DFT results

DFT (LDA) gives the beryllium tin sulfide BeSnS2 (P-4m2) a N(E) within ~0.2 eV of E_F of 0.293 states/eV per atom and a mean Fermi velocity ⟨v_F⟩ of 3.864 10⁵ m/s.
HSE06@PBE gives the magnesium molybdenum nitride MgMoN2 (P63/mmc) (+1% biaxial strain in the (0001) plane) a calculated VBM–CBM gap of 1.13 eV.
DFT (PBEsol) gives Heusler ScPd2Al (Fm-3m) (remark: without LO-TO splitting) a maximum zone-center phonon frequency (no LO-TO splitting) of 272 cm-1.
DFT (r2SCAN) gives YInN2 (R-3m) a harmonic average of the effective mass of holes over crystal directions of 0.446 m_0.
DFT (PBEsol) predicts that Pb2SnS2Se (I4/mmm) has an a of 4.178 Å, a unit-cell edge length c of 17.75 Å, a volumetric mass density of 7.248 g/cm3, an average nearest-neighbor distance of 2.921 Å, a shortest S nearest-neighbour distance of 2.886 Å and a largest S–ligand distance in the first coordination shell of 2.970 Å.
DFT (PBEsol) predicts that Li (Fm-3m) has a N(E) within ~0.4 eV of E_F of 0.515 states/eV per atom and a highest Γ-point phonon frequency of the simulation cell of 350.0 cm-1.
PET-OMat-S (machine-learned potential) gives the Ag-Sn compound AgSn3 (I4/mmm) a bulk modulus B_0 of 55 GPa.
DFT (PBEsol) predicts that LiIS3 (P63) has a volumetric mass density of 2.292 g/cm3, an average nearest-neighbor distance of 2.394 Å, an a of 6.702 Å, a unit-cell edge length c of 8.568 Å and an average of the 3 shortest interatomic distances from the S site of 2.280 Å.
DFT (r2SCAN) predicts that ZrHfCN (P4/mmm) has a bulk resistivity × MFP, directional mean of 11.50 10⁻¹⁶ Ω m², a resistivity–mean free path product in the basal plane of 11.88 10⁻¹⁶ Ω m², a c-axis resistivity scaling figure of merit (ρ_0λ) of 10.82 10⁻¹⁶ Ω m², a Voigt-Reuss-Hill Poisson ratio ν_VRH of 0.196, a longitudinal sound velocity v_l (polycrystalline) of 7.210 km s⁻¹ and a polycrystalline transverse sound velocity of 4.435 km s⁻¹.
DFT (LDA) gives CrB-type ScSi a N(E) within ~0.2 eV of E_F of 0.515 states/eV per atom.
MS2 predicts that ZrSiC2 (P63mc) has a calculated VBM–CBM gap of 1.00 eV.
When BeS (cubic, F-43m) is measured, the density is 2.36 g/cm³ (298 K). DFT (PBEsol) gives wurtzite BeS a volumetric mass density of 2.402 g/cm3, an average nearest-neighbor distance of 2.095 Å, an a of 3.414 Å, a unit-cell edge length c of 5.628 Å and an average of the 4 shortest interatomic distances from the S site of 2.097 Å.
DFT (PBE) gives Ga (Cmce) (+1% uniaxial strain along [100], other dimensions held) a N(E) within ~0.2 eV of E_F of 0.225 states/eV per atom, a mean Fermi velocity ⟨v_F⟩ of 7.820 10⁵ m/s and a uniaxial stress (+ tensile, − compressive) of 0.910 GPa.
rigid-ion Morse (force field) gives rock-salt CaO (Fm-3m) (+0.8% uniaxial strain along [111]) a strain energy of 0.333 meV per atom and a uniaxial stress (+ tensile, − compressive) of 0.989 GPa.
vdW-DF2 gives NiAs-type SnCu a N(E) within ~0.2 eV of E_F of 0.372 states/eV per atom and a mean Fermi velocity ⟨v_F⟩ of 10.54 10⁵ m/s.
PBE+D3(BJ) predicts that 2H-AlN (+1% uniaxial strain along [11-20]) has a harmonic average of the effective mass of holes over crystal directions of 0.663 m_0.